Q: What does r2SCAN+rVV10 give for monoclinic (P21/c) ZrO2 with Sr on 3.12% of the cation sites, compensating vacancies on 1.56% of the O sites and uncompensated vacancies on 1.56% of the O sites (stress-free, one quasi-random Zr31SrO62 cell)?
A: The Z*(Sr), mean is 2.38 e, the Z*(Zr), mean is 5.23 e and the Z*(O), mean is -2.66 e.